Calculated properties

YMg2As2 in P-3m1; r2SCAN; width of hyperbolic range 0.87 eV; mean interband ε2 from 800 to 2500 nm 4.1